MgTiGa2 [P4/mmm]
functional: LDA (VWN)
DOS near E$_F$ (about ±0.4 eV): 0.440 states/eV per atom

WV$_3$C$_4$ [No. 42]
functional: DFT-r2SCAN
avg. distance from W to its 6 NNs: 2.140 Å